First-principles data

r²SCAN ΔSCF on r²SCAN+rVV10 geometries gives a surface W atom (bonded to H and 10 W, and to Si of the adsorbate; level with the adsorbate-free surface's top heavy atom) beside reacted SiH2I2 (split into SiH2 (on W) and 2 × I (on W)) on bare (110)-oriented tungsten surface (adsorbed at a surface density of 0.88 × 10¹⁴ per cm²) (remark: its lab check passed, but had no case like this; other products may be lower) a core-level W 4f7/2 binding energy (from the Fermi level, calibrated to one measured line) of 31.09 eV, a core-level W 4f7/2 binding-energy shift (relative to the substrate's own line) of -0.31 eV, an initial-state part of the W 4f7/2 shift (relative to the substrate's own line) of -0.26 eV and a final-state (screening) part of the W 4f7/2 shift (relative to the substrate's own line) of -0.05 eV.